According to revPBE, cubic BaTiO3 in Pm-3m has an electron band mass of 0.59 m₀. In experiments on BaTiO3 (P4mm), the electron mass is 6.5 m_e (n-type). At the r²SCAN+rVV10 level, SnGe3S2TeSe in Pm (1 + 1 superlattice) (remark: doubtful) shows an electron band mass of 0.40 m₀. At the r2SCAN meta-GGA level, Hf2GeSiO8 in Cmmm shows an electron band mass of 0.44 m₀. At the r2SCAN meta-GGA level, Mg2Zn2S3Se in Cm (2 + 2 superlattice) shows an electron band mass of 0.22 m₀. According to PBE+D3(BJ), Ba2CuO2Br in R-3m has an electron band mass of 0.91 m₀. According to DFT (PBE), BiSbSe3 in Cc has an electron band mass of 0.24 m₀. At the DFT (PBE) level, Cs2CdPbF6 in Fm-3m (1 + 1 superlattice) shows an electron band mass of 0.67 m₀. According to DFT (PBEsol), Ge2SnSiO8 in P1 (1 + 1 superlattice) has an electron band mass of 0.50 m₀. According to r2SCAN meta-GGA, Cs2AgAuO2 in Amm2 (2 + 2 superlattice) has an electron band mass of 0.94 m₀. At the DFT (PBEsol) level, ScY2GaN4 in R-3m shows an electron band mass of 0.31 m₀. According to DFT-LDA, WMoSe2S2 in P-6m2 (2 + 2 superlattice) has an electron band mass of 0.47 m₀. At the DFT (PBE) level, Ti2Ni2SiGe in R3m (1 + 1 superlattice) shows an electron band mass of 0.95 m₀. According to revPBE, Al4SbAsBi2 in P-4m2 (1 + 1 superlattice) has an electron band mass of 0.04 m₀. According to r2SCAN meta-GGA, TeO3 in R-3c has an electron band mass of 0.50 m₀. At the DFT (PBEsol) level, Sc2AlGaN4 in Cm (1 + 1 superlattice) shows an electron band mass of 0.38 m₀. At the DFT (PBEsol) level, Al2Ga2P2AsSb in C2 (1 + 1 superlattice) shows an electron band mass of 0.15 m₀.